compound	case	method	remark	principal ⁸⁹Y hyperfine value (smallest in size) [MHz]	principal ⁸⁹Y hyperfine value (middle in size) [MHz]	principal ⁸⁹Y hyperfine value (largest in size) [MHz]
bixbyite Y2O3	complex of a Hf dopant on an Y site and a Hf dopant on an Y site, charge -1, spin 1/2, on the Y site with 6 O at a mean 2.28 Å and the Y site with 6 O at a mean 2.28 Å, about C1 symmetry, nucleus: Y with 6 O at 2.28 to 2.36 Å, 3.84 Å from the atom with the most spin	DFT-HSE06	hardly checked against measurements for such a metal; the orbital term is left out, and may be large; the isotropic part lacks core polarization	-26.6	-26.6	-31.5